First-principles data

| Compound | Space group | Functional | Result |
|---|---|---|---|
| MnGe2O4(AsO4) | P1 | hybrid DFT (HSE06) | calculated least direct gap 4.05 eV; density 3.56 g/cm³; energy above competing phases 97 meV/atom |
| ZnInGeN3 | Pna21 | DFT (r2SCAN) | calculated least direct gap 1.30 eV |